{"compound": "zinc-blende boron nitride", "system": "vacancy–C defect pair (V_B–C_N), charge 0, spin 1, about C3v symmetry, nucleus: B with 3 N at 1.55 to 1.59 Å and 1 C at 1.56 Å, 3.04 Å from the atom with the most spin, mean of 3 alike", "method": "DD-PBE0 on HSE06 geometries", "isotropic ¹¹B hyperfine coupling constant [MHz]": 1.53, "dipolar hyperfine coupling T of ¹¹B (A∥ = a_iso + 2T) [MHz]": 0.54, "¹¹B quadrupolar coupling constant C_Q [MHz]": -1.09, "spin-up minus spin-down electron count in the atom's Voronoi cell [electrons]": 0.002}